Relaxed structures from a DFT study of these cases:
- C on O's site with added H near the interface of amorphous Al2O3 on β-Ga2O3(-201)
- C on O's site near the interface of amorphous Al2O3 on β-Ga2O3(-201)

They can include metastable forms and reference structures, such as a clean host or a free molecule. Learned potentials proposed many of the starting structures, and made any amorphous part.

A periodic cell (Al48CGa60HO161, charge +1), relaxed in HSE06:
271
Lattice="10.5862 0 0 0.3246 10.5813 0 0 0 25.3893" pbc="T T T"
Al 0.465 9.949 0.019
Ga 5.971 8.694 0.103
Ga 3.675 6.665 0.194
Ga 9.884 2.266 0.341
Ga 7.842 0.149 0.421
Ga 1.693 4.245 0.424
O 3.379 4.862 0.814
O 5.447 6.949 0.762
O 7.601 9.087 1.035
O 0.996 2.681 1.077
O 0.402 5.523 1.064
O 4.769 9.956 1.113
O 9.601 0.475 1.177
O 3.896 1.915 1.244
O 6.22 4.013 1.162
O 8.391 6.117 1.165
O 6.66 1.428 1.281
O 2.614 7.691 1.276
O 10.485 8.501 1.318
O 1.856 10.436 1.315
O 8.834 3.375 1.438
Ga 6.458 5.883 1.976
Ga 4.342 3.767 2.071
Ga 3.214 9.279 2.142
Ga 2.085 1.609 2.223
Ga 1.043 7.184 2.224
Ga 8.702 8.034 2.169
Ga 5.081 0.795 2.408
Ga 7.282 2.895 2.479
Ga 9.38 4.945 2.481
Ga 10.847 10.117 2.624
O 4.95 5.314 3.104
O 7.133 7.346 3.117
O 2.777 3.216 3.158
O 3.337 0.396 3.307
O 9.899 6.722 3.252
O 5.525 2.519 3.356
O 7.685 4.605 3.393
O 2.079 6.035 3.425
O 4.287 8.185 3.4
O 1.496 8.833 3.389
O 0.636 1.086 3.475
O 9.251 9.469 3.458
O 6.454 10.264 3.545
O 8.324 1.782 3.645
O 10.535 3.94 3.576
Ga 3.792 6.492 3.928
Ga 5.998 8.518 3.933
Ga 10.025 2.273 4.136
Ga 1.673 4.362 4.058
Ga 7.797 0.119 4.175
Ga 9.777 6.888 5.116
Ga 3.226 0.515 5.155
Ga 5.41 2.641 5.201
Ga 7.604 4.724 5.236
Ga 1.414 8.94 5.22
O 9.297 5.221 5.73
O 0.873 7.273 5.732
O 3.099 9.419 5.736
O 4.929 0.96 5.776
O 5.886 8.636 5.835
O 7.078 3.058 5.869
O 1.526 4.483 5.933
O 3.687 6.593 5.851
O 8.631 8.069 5.942
O 10.826 10.157 5.931
O 2.112 1.712 5.976
O 9.914 2.399 5.991
O 4.261 3.829 5.96
O 6.454 5.931 5.957
O 7.631 0.308 6.052
Ga 6.243 10.265 6.791
Ga 4.873 5.391 6.926
Ga 1.919 6.226 6.95
Ga 7.095 7.448 6.946
Ga 4.085 8.313 6.934
Ga 0.559 1.113 6.96
Ga 2.708 3.251 6.987
Ga 10.356 4.165 6.972
Ga 9.287 9.579 6.965
Ga 8.226 2.061 7.056
O 9.404 0.715 7.913
O 4.755 9.879 7.925
O 0.946 2.894 8.001
O 8.802 3.652 7.99
O 3.126 5.006 7.989
O 0.39 5.67 8.016
O 5.29 7.131 7.958
O 2.548 7.761 7.956
O 7.458 9.25 7.962
O 1.609 0.046 8.194
O 3.818 2.164 8.182
O 5.923 4.399 8.229
O 8.132 6.463 8.222
O 10.325 8.518 8.193
O 6.918 1.766 8.653
Ga 3.303 0.49 8.767
Ga 7.623 4.813 8.808
Ga 9.828 6.865 8.809
Ga 1.426 8.961 8.778
Ga 5.355 2.807 8.887
Ga 9.23 0.746 9.793
Ga 5.129 7.231 9.832
Ga 7.317 9.33 9.835
Ga 0.724 3.022 9.864
Ga 2.946 5.13 9.86
C 7.657 1.861 9.953
H 8.07 2.866 9.978
O 0.283 1.31 10.378
O 2.431 3.458 10.402
O 4.636 5.571 10.436
O 6.826 7.654 10.386
O 9.049 9.654 10.357
O 3.099 0.622 10.613
O 3.963 8.409 10.607
O 1.25 9.074 10.629
O 6.078 10.463 10.563
O 5.166 2.846 10.712
O 10.164 4.219 10.686
O 7.482 4.911 10.687
O 1.81 6.33 10.663
O 9.662 6.958 10.673
Ga 6.427 1.446 11.507
Ga 1.329 0.257 11.612
Ga 4.585 9.949 11.633
Ga 3.482 2.416 11.687
Ga 0.269 5.777 11.683
Ga 7.831 6.681 11.703
Ga 2.437 7.86 11.67
Ga 10.064 8.706 11.683
Ga 5.637 4.534 11.755
Ga 8.653 3.892 11.897
O 1.933 1.797 12.617
O 10.665 10.283 12.601
O 4.714 1.165 12.686
O 9.653 2.543 12.741
O 6.962 3.351 12.731
O 4.076 3.959 12.713
O 6.286 6.08 12.697
O 8.48 8.187 12.66
O 2.849 9.603 12.668
O 7.486 0.441 12.761
O 9.106 5.489 12.837
O 0.667 7.536 12.795
O 5.646 8.894 12.833
O 1.251 4.67 12.867
O 3.429 6.835 12.962
Ga 9.167 0.877 13.339
Ga 0.763 2.98 13.366
Ga 7.318 9.37 13.413
Ga 2.913 5.151 13.489
Ga 5.122 7.268 13.491
Al 2.778 9.74 14.442
Al 4.652 1.222 14.497
Al 6.878 3.394 14.549
Al 0.553 7.662 14.618
Al 9.136 5.532 14.668
O 4.434 10.166 14.926
O 6.282 1.768 14.967
O 1.274 0.248 15.133
O 8.551 3.891 15.05
O 0.189 6 15.139
O 9.056 0.979 15.165
O 0.691 2.888 15.183
O 5.66 4.544 15.219
O 2.153 8.249 15.168
O 7.242 9.513 15.248
O 3.507 2.317 15.347
O 2.857 5.053 15.289
O 7.995 6.7 15.344
O 5.319 7.385 15.325
O 9.966 8.769 15.402
Al 6.415 6.09 15.944
Al 1.833 1.716 15.992
Al 7.279 0.694 16.115
Al 4.046 3.898 16.115
Al 9.631 2.743 16.205
Al 5.547 9.076 16.17
Al 10.482 10.369 16.167
Al 8.441 8.316 16.443
Al 1.367 5.187 16.477
O 5.619 0.153 17.044
O 7.949 2.293 17.02
Al 2.325 8.338 16.978
O 0.083 1.386 17.109
O 10.489 4.18 17.174
O 8.694 10.226 17.235
O 6.734 8.101 17.342
O 3.935 9.073 17.254
O 2.652 4.198 17.449
O 6.916 5.261 17.404
O 1.494 6.809 17.357
O 1.019 9.482 17.447
O 2.58 1.051 17.535
O 5.086 3.523 17.668
O 9.295 7.205 17.711
Al 4.073 0.164 17.909
Al 6.967 3.412 18.08
Al 1.055 0.448 18.281
Al 8.2 5.951 18.369
Al 3.814 4.127 18.739
Al 0.314 7.426 18.698
Al 7.777 0.526 18.833
Al 10.213 4.108 18.908
O 8.463 4.257 18.963
Al 6.615 8.271 19.119
O 6.624 1.917 19.154
O 10.688 5.749 19.554
O 2.1 7.917 19.623
O 4.359 0.452 19.657
O 4.17 5.572 19.673
O 7.47 6.807 19.726
O 4.913 8.347 19.712
O 7.536 9.628 19.715
O 1.151 0.185 19.948
O 9.128 0.685 19.897
O 0.452 2.875 19.852
O 10.298 8.591 19.924
O 3.481 2.943 20.004
Al 3.6 7.184 20.125
Al 5.214 2.07 20.274
Al 1.928 3.067 20.812
Al 1.228 9.116 20.837
Al 4.405 9.722 20.788
Al 10.515 1.277 20.903
Al 9.055 9.602 20.87
O 5.806 3.722 20.968
Al 5.025 5.303 21.343
Al 0.316 5.818 21.303
Al 7.98 6.494 21.398
O 1.656 4.657 21.661
O 9.232 5.234 21.84
O 4.086 6.866 21.806
O 2.907 9.434 21.76
O 8.648 8.027 21.92
O 10.595 10.242 21.92
O 5.406 1.476 21.971
O 1.556 1.828 21.95
O 0.899 7.314 22
O 6.402 6.243 22.079
O 5.529 9.327 22.083
O 9.484 2.207 22.243
O 8.141 10.531 22.336
Al 6.154 0.068 22.748
Al 5.603 3.137 22.756
O 4.285 4.409 22.765
Al 5.479 7.651 22.817
Al 8.884 3.734 22.9
Al 9.26 0.644 23.212
Al 2.643 4.763 23.155
O 7.187 3.696 23.491
Al 3.101 9.414 23.547
Al 1.729 1.724 23.67
Al 0.974 7.372 23.728
Al 8.625 8.306 23.661
O 6.917 7.98 23.98
O 3.046 0.536 24.101
O 2.051 3.413 24.14
O 2.192 6.132 24.21
O 9.861 7.047 24.243
O 4.264 8.165 24.184
O 1.526 8.953 24.261
O 0.234 1.033 24.36
O 5.269 2.42 24.408
O 9.738 4.141 24.42
O 9.415 9.732 24.41
O 6.184 10.502 24.503
O 8.256 1.675 24.692
Al 4.483 0.977 25.137
Al 6.819 2.875 25.136
Al 9.585 5.659 25.293

A periodic cell (Al48CGa60HO161, net moment 1 μB), relaxed in HSE06:
271
Lattice="10.5862 0 0 0.3246 10.5813 0 0 0 25.3893" pbc="T T T"
Al 0.459 9.941 0.022
Ga 5.966 8.691 0.112
Ga 3.673 6.663 0.211
Ga 9.872 2.259 0.347
Ga 7.831 0.152 0.418
Ga 1.683 4.242 0.434
O 3.371 4.86 0.811
O 5.444 6.948 0.766
O 7.603 9.084 1.019
O 0.983 2.675 1.07
O 0.396 5.522 1.061
O 4.76 9.959 1.099
O 9.591 0.473 1.169
O 3.879 1.913 1.234
O 6.203 4.021 1.155
O 8.389 6.139 1.16
O 6.648 1.44 1.255
O 2.61 7.695 1.282
O 10.486 8.499 1.307
O 1.844 10.432 1.311
O 8.811 3.392 1.408
Ga 6.449 5.893 2.008
Ga 4.335 3.767 2.076
Ga 2.072 1.607 2.223
Ga 1.037 7.193 2.238
Ga 8.687 8.033 2.175
Ga 3.211 9.281 2.155
Ga 5.062 0.799 2.411
Ga 7.264 2.908 2.474
Ga 9.373 4.954 2.473
Ga 10.842 10.114 2.621
O 2.756 3.22 3.147
O 4.933 5.319 3.109
O 7.112 7.371 3.135
O 3.311 0.391 3.292
O 5.499 2.53 3.328
O 9.893 6.724 3.252
O 7.664 4.644 3.354
O 2.073 6.034 3.421
O 4.287 8.189 3.409
O 1.487 8.834 3.397
O 9.249 9.46 3.434
O 0.619 1.087 3.467
O 6.451 10.26 3.499
O 8.322 1.77 3.587
O 10.52 3.935 3.558
Ga 3.782 6.5 3.948
Ga 5.984 8.542 4.004
Ga 7.789 0.109 4.144
Ga 10.004 2.272 4.136
Ga 1.655 4.363 4.061
Ga 9.764 6.886 5.125
Ga 3.198 0.518 5.151
Ga 5.381 2.646 5.189
Ga 7.569 4.769 5.206
Ga 1.398 8.943 5.237
O 4.897 0.957 5.704
O 7.079 3.081 5.729
O 9.275 5.213 5.71
O 0.864 7.27 5.727
O 3.082 9.424 5.735
O 1.5 4.483 5.928
O 3.678 6.599 5.856
O 8.62 8.058 5.944
O 5.872 8.707 5.889
O 10.81 10.155 5.949
O 7.689 0.261 5.983
O 2.068 1.71 5.964
O 9.876 2.392 5.982
O 4.233 3.832 5.953
O 6.426 5.958 5.96
Ga 4.856 5.384 6.937
Ga 4.108 8.353 6.936
Ga 0.509 1.122 6.967
Ga 8.116 2.025 6.991
Ga 2.674 3.25 6.973
Ga 10.294 4.147 6.976
Ga 1.905 6.23 6.953
Ga 7.061 7.504 6.951
Ga 9.253 9.59 6.966
Ga 6.26 10.489 6.969
O 2.539 7.774 7.946
O 9.354 0.745 7.952
O 6.527 1.473 7.97
O 0.904 2.902 7.993
O 8.707 3.614 7.96
O 3.104 5.022 7.983
O 0.349 5.664 7.996
O 5.283 7.131 7.971
O 7.466 9.247 7.985
O 4.719 9.898 7.968
O 1.56 0.044 8.195
O 3.708 2.189 8.211
O 5.888 4.334 8.22
O 8.094 6.454 8.217
O 10.298 8.514 8.196
Ga 3.241 0.501 8.766
Ga 5.378 2.662 8.789
Ga 7.569 4.806 8.794
Ga 9.791 6.858 8.795
Ga 1.4 8.951 8.771
H 7.692 2.634 9.595
Ga 9.287 0.813 9.832
Ga 5.174 7.254 9.836
Ga 0.772 3.022 9.859
Ga 2.977 5.142 9.852
Ga 7.368 9.371 9.854
O 0.393 1.298 10.373
O 2.469 3.471 10.405
O 4.662 5.595 10.429
O 6.859 7.695 10.413
O 9.093 9.713 10.381
C 8.003 2.088 10.472
O 3.151 0.627 10.629
O 4.014 8.431 10.626
O 1.278 9.066 10.632
O 6.205 10.563 10.629
O 5.25 2.796 10.658
O 10.198 4.204 10.66
O 7.463 4.918 10.675
O 1.831 6.325 10.672
O 9.674 6.958 10.665
Ga 1.378 0.262 11.638
Ga 4.657 9.975 11.618
Ga 6.465 1.548 11.697
Ga 3.525 2.42 11.657
Ga 5.673 4.548 11.721
Ga 0.263 5.748 11.675
Ga 7.872 6.648 11.702
Ga 2.464 7.862 11.66
Ga 10.097 8.71 11.678
Ga 8.634 3.722 11.768
O 1.989 1.808 12.639
O 10.707 10.282 12.617
O 4.747 1.194 12.724
O 4.103 3.973 12.667
O 6.305 6.092 12.695
O 8.52 8.17 12.666
O 2.882 9.608 12.673
O 9.703 2.563 12.836
O 6.901 3.36 12.796
O 9.1 5.411 12.791
O 0.679 7.53 12.793
O 5.676 8.92 12.85
O 7.521 0.442 12.863
O 1.278 4.677 12.868
O 3.451 6.849 12.964
Ga 9.221 0.882 13.36
Ga 0.816 2.991 13.39
Ga 7.364 9.348 13.425
Ga 2.945 5.156 13.468
Ga 5.148 7.281 13.477
Al 2.792 9.738 14.441
Al 4.665 1.225 14.529
Al 6.871 3.405 14.586
Al 9.133 5.505 14.618
Al 0.557 7.65 14.607
O 4.444 10.168 14.946
O 6.289 1.773 15.018
O 1.292 0.247 15.147
O 8.544 3.884 15.092
O 10.768 5.986 15.126
O 9.084 0.981 15.194
O 0.728 2.903 15.217
O 5.651 4.555 15.246
O 2.158 8.245 15.164
O 2.862 5.047 15.274
O 8.008 6.686 15.33
O 5.331 7.389 15.319
O 7.262 9.494 15.266
O 3.521 2.319 15.371
O 9.982 8.763 15.406
Al 1.85 1.713 16.011
Al 6.427 6.098 15.951
Al 7.306 0.68 16.12
Al 4.051 3.909 16.12
Al 9.644 2.734 16.216
Al 5.56 9.066 16.17
Al 10.496 10.361 16.181
Al 8.456 8.303 16.436
Al 1.363 5.172 16.458
Al 2.332 8.325 16.969
O 5.639 0.128 17.066
O 0.105 1.378 17.127
O 7.97 2.265 17.066
O 10.494 4.175 17.187
O 8.714 10.209 17.243
O 6.742 8.075 17.341
O 3.943 9.056 17.258
O 2.663 4.203 17.446
O 6.927 5.255 17.409
O 1.498 6.799 17.35
O 2.598 1.038 17.549
O 1.033 9.468 17.457
O 5.094 3.52 17.684
O 9.305 7.199 17.712
Al 4.087 0.144 17.916
Al 6.974 3.408 18.095
Al 1.072 0.434 18.289
Al 8.208 5.949 18.371
Al 3.817 4.125 18.742
Al 0.324 7.424 18.695
Al 7.786 0.537 18.824
Al 10.217 4.108 18.917
O 8.467 4.258 18.978
Al 6.623 8.271 19.116
O 6.624 1.916 19.171
O 10.695 5.749 19.558
O 2.102 7.911 19.627
O 4.361 0.447 19.664
O 4.172 5.57 19.676
O 7.476 6.808 19.727
O 4.919 8.345 19.712
O 7.542 9.631 19.707
O 9.134 0.686 19.896
O 0.455 2.876 19.861
O 10.301 8.588 19.924
O 1.157 0.179 19.957
O 3.478 2.943 20.009
Al 3.605 7.184 20.125
Al 5.211 2.069 20.279
Al 1.928 3.069 20.823
Al 1.228 9.11 20.845
Al 4.408 9.717 20.794
Al 10.517 1.276 20.906
Al 9.055 9.606 20.868
O 5.802 3.722 20.973
Al 5.024 5.302 21.348
Al 0.316 5.82 21.307
Al 7.981 6.497 21.4
O 1.656 4.66 21.669
O 9.231 5.237 21.838
O 4.089 6.868 21.806
O 2.911 9.429 21.764
O 8.644 8.031 21.922
O 10.595 10.241 21.919
O 5.401 1.476 21.973
O 1.559 1.827 21.957
O 0.899 7.318 22.002
O 6.403 6.243 22.079
O 5.536 9.324 22.082
O 9.485 2.209 22.24
O 8.14 10.54 22.327
Al 6.155 0.07 22.748
Al 5.6 3.135 22.762
O 4.282 4.411 22.768
Al 5.48 7.651 22.823
Al 8.881 3.734 22.902
Al 9.258 0.646 23.215
Al 2.641 4.762 23.166
O 7.184 3.696 23.492
Al 3.1 9.413 23.553
Al 1.728 1.723 23.678
Al 0.973 7.373 23.732
Al 8.622 8.303 23.667
O 6.914 7.975 23.982
O 3.046 0.535 24.098
O 2.049 3.412 24.145
O 2.191 6.136 24.21
O 9.859 7.047 24.238
O 4.264 8.164 24.183
O 1.524 8.953 24.259
O 0.231 1.029 24.357
O 5.265 2.417 24.405
O 9.739 4.154 24.408
O 9.414 9.73 24.401
O 6.186 10.5 24.498
O 8.256 1.672 24.679
Al 4.483 0.972 25.142
Al 6.812 2.874 25.146
Al 9.579 5.663 25.294

A periodic cell (Al48CGa60HO161, charge -1), relaxed in HSE06:
271
Lattice="10.5862 0 0 0.3246 10.5813 0 0 0 25.3893" pbc="T T T"
Al 0.461 9.942 0.025
Ga 5.966 8.691 0.114
Ga 3.673 6.661 0.221
Ga 7.83 0.154 0.419
Ga 9.87 2.257 0.352
Ga 1.685 4.24 0.443
O 3.373 4.858 0.813
O 5.447 6.945 0.764
O 7.608 9.081 1.012
O 0.984 2.67 1.067
O 0.401 5.522 1.06
O 4.762 9.959 1.098
O 9.591 0.472 1.166
O 3.88 1.913 1.237
O 6.2 4.024 1.16
O 8.392 6.139 1.16
O 6.648 1.443 1.254
O 2.609 7.698 1.282
O 10.489 8.499 1.304
O 1.844 10.431 1.31
O 8.803 3.395 1.4
Ga 6.447 5.892 2.017
Ga 4.335 3.766 2.086
Ga 2.07 1.605 2.228
Ga 1.038 7.196 2.248
Ga 8.688 8.032 2.177
Ga 3.211 9.281 2.164
Ga 5.059 0.8 2.421
Ga 7.262 2.908 2.484
Ga 9.369 4.956 2.48
Ga 10.841 10.113 2.624
O 2.751 3.222 3.142
O 4.929 5.321 3.111
O 7.11 7.372 3.131
O 3.306 0.387 3.291
O 5.497 2.53 3.331
O 9.894 6.725 3.252
O 7.66 4.645 3.357
O 2.077 6.03 3.416
O 4.291 8.183 3.404
O 1.486 8.835 3.4
O 9.247 9.46 3.426
O 0.616 1.088 3.462
O 10.524 3.927 3.545
O 6.457 10.252 3.488
O 8.329 1.763 3.575
Ga 3.781 6.5 3.964
Ga 5.984 8.539 4.014
Ga 10.004 2.27 4.145
Ga 1.653 4.363 4.069
Ga 7.789 0.107 4.15
Ga 9.762 6.887 5.135
Ga 3.187 0.515 5.159
Ga 5.379 2.642 5.205
Ga 7.567 4.767 5.22
Ga 1.391 8.944 5.249
O 4.894 0.944 5.679
O 7.085 3.071 5.712
O 9.281 5.206 5.69
O 0.868 7.263 5.715
O 3.083 9.413 5.723
O 1.502 4.483 5.927
O 3.676 6.596 5.862
O 8.614 8.06 5.937
O 5.868 8.7 5.889
O 10.8 10.159 5.946
O 7.684 0.255 5.98
O 2.056 1.711 5.955
O 9.874 2.392 5.981
O 4.228 3.833 5.951
O 6.418 5.959 5.955
Ga 0.497 1.125 6.982
Ga 8.107 2.026 7.013
Ga 2.669 3.247 6.98
Ga 10.288 4.147 6.983
Ga 4.855 5.38 6.956
Ga 1.901 6.23 6.967
Ga 7.06 7.497 6.964
Ga 4.101 8.349 6.95
Ga 9.244 9.595 6.981
Ga 6.251 10.484 6.968
O 6.494 1.477 7.929
O 8.699 3.624 7.938
O 2.526 7.781 7.941
O 9.34 0.751 7.958
O 0.904 2.901 7.989
O 3.103 5.021 7.993
O 0.342 5.67 7.98
O 5.28 7.127 7.982
O 7.461 9.24 7.981
O 4.705 9.899 7.952
O 1.559 0.038 8.18
O 3.707 2.178 8.196
O 5.893 4.323 8.212
O 8.099 6.438 8.204
O 10.296 8.504 8.183
Ga 3.235 0.498 8.774
Ga 5.372 2.658 8.803
Ga 7.569 4.792 8.822
Ga 9.787 6.853 8.806
Ga 1.386 8.957 8.781
H 7.573 2.574 9.617
Ga 9.227 0.871 9.864
Ga 0.78 3.015 9.866
Ga 2.99 5.13 9.878
Ga 5.189 7.236 9.864
Ga 7.377 9.354 9.859
O 0.387 1.293 10.363
O 2.481 3.454 10.403
O 4.676 5.577 10.448
O 6.873 7.683 10.422
O 9.098 9.719 10.371
C 7.991 2.144 10.517
O 3.133 0.61 10.627
O 10.264 4.254 10.635
O 4.012 8.409 10.637
O 1.28 9.066 10.635
O 6.156 10.499 10.6
O 5.206 2.789 10.651
O 7.459 4.973 10.675
O 1.845 6.321 10.685
O 9.693 6.976 10.664
Ga 1.369 0.269 11.633
Ga 6.504 1.479 11.581
Ga 8.67 3.608 11.611
Ga 4.643 9.962 11.629
Ga 3.541 2.413 11.666
Ga 0.263 5.747 11.694
Ga 7.889 6.616 11.721
Ga 2.462 7.855 11.667
Ga 10.092 8.717 11.671
Ga 5.707 4.521 11.753
O 1.999 1.802 12.648
O 10.704 10.287 12.62
O 4.75 1.166 12.709
O 4.107 3.964 12.685
O 6.31 6.095 12.721
O 8.528 8.163 12.67
O 2.88 9.605 12.679
O 6.89 3.389 12.806
O 9.132 5.42 12.784
O 0.691 7.538 12.797
O 7.514 0.428 12.881
O 9.725 2.582 12.88
O 1.294 4.679 12.889
O 5.672 8.917 12.87
O 3.451 6.852 12.986
Ga 9.213 0.901 13.346
Ga 0.832 2.992 13.402
Ga 7.369 9.336 13.423
Ga 2.96 5.152 13.474
Ga 5.151 7.277 13.485
Al 2.803 9.736 14.442
Al 4.685 1.22 14.505
Al 6.88 3.4 14.56
Al 9.144 5.487 14.597
Al 0.565 7.642 14.602
O 6.301 1.769 15.034
O 4.453 10.17 14.961
O 8.546 3.877 15.123
O 0.19 5.98 15.136
O 1.304 0.24 15.161
O 9.092 0.981 15.198
O 0.755 2.907 15.238
O 2.166 8.243 15.167
O 5.659 4.542 15.258
O 2.877 5.046 15.286
O 8.023 6.671 15.337
O 5.34 7.38 15.334
O 7.271 9.481 15.272
O 3.541 2.309 15.372
O 9.995 8.755 15.409
Al 6.438 6.08 15.941
Al 1.873 1.709 16.01
Al 7.324 0.667 16.109
Al 4.066 3.902 16.117
Al 9.655 2.726 16.217
Al 5.575 9.058 16.172
Al 10.504 10.356 16.177
Al 8.466 8.294 16.427
Al 1.369 5.161 16.454
Al 2.344 8.316 16.963
O 5.659 0.114 17.086
O 0.112 1.367 17.135
O 7.988 2.233 17.108
O 10.5 4.171 17.198
O 8.732 10.196 17.239
O 6.758 8.071 17.349
O 3.952 9.049 17.268
O 6.926 5.252 17.416
O 1.514 6.791 17.36
O 2.667 4.191 17.453
O 1.042 9.452 17.466
O 2.61 1.032 17.553
O 5.1 3.513 17.695
O 9.315 7.197 17.717
Al 4.1 0.138 17.915
Al 6.979 3.406 18.097
Al 1.084 0.423 18.284
Al 8.208 5.955 18.367
Al 3.822 4.123 18.743
Al 0.332 7.43 18.689
Al 7.798 0.56 18.8
Al 10.221 4.115 18.921
O 8.471 4.268 18.987
Al 6.637 8.284 19.113
O 6.627 1.926 19.188
O 10.706 5.755 19.564
O 2.112 7.915 19.642
O 4.364 0.451 19.669
O 4.177 5.569 19.681
O 7.484 6.817 19.728
O 4.932 8.348 19.718
O 7.552 9.647 19.701
O 9.138 0.695 19.893
O 0.456 2.886 19.874
O 10.308 8.592 19.926
O 1.162 0.185 19.957
O 3.484 2.949 20.02
Al 3.616 7.186 20.123
Al 5.213 2.073 20.285
Al 1.932 3.075 20.828
Al 1.233 9.116 20.844
Al 4.414 9.72 20.795
Al 10.52 1.283 20.901
Al 9.058 9.619 20.857
O 5.806 3.725 20.988
Al 0.322 5.826 21.309
Al 5.029 5.306 21.353
Al 7.987 6.504 21.397
O 1.662 4.665 21.677
O 9.236 5.243 21.841
O 4.096 6.873 21.807
O 2.916 9.437 21.769
O 8.648 8.039 21.922
O 10.598 10.249 21.917
O 5.4 1.481 21.981
O 1.565 1.832 21.962
O 0.902 7.322 22.009
O 6.409 6.248 22.08
O 5.542 9.329 22.084
O 9.488 2.215 22.242
O 8.144 10.548 22.326
Al 6.16 0.075 22.749
Al 5.604 3.14 22.77
O 4.288 4.42 22.779
Al 5.485 7.656 22.823
Al 8.884 3.739 22.904
Al 9.263 0.649 23.214
Al 2.645 4.766 23.174
O 7.189 3.7 23.5
Al 3.105 9.418 23.557
Al 1.731 1.726 23.683
Al 0.977 7.376 23.737
Al 8.626 8.305 23.666
O 6.918 7.978 23.983
O 3.051 0.539 24.103
O 2.053 3.415 24.15
O 2.198 6.143 24.213
O 9.862 7.048 24.24
O 4.27 8.171 24.184
O 1.528 8.957 24.26
O 0.234 1.03 24.357
O 5.27 2.42 24.412
O 9.745 4.158 24.407
O 9.419 9.732 24.398
O 6.192 10.503 24.499
O 8.259 1.672 24.678
Al 4.49 0.973 25.15
Al 6.818 2.877 25.157
Al 9.584 5.664 25.298
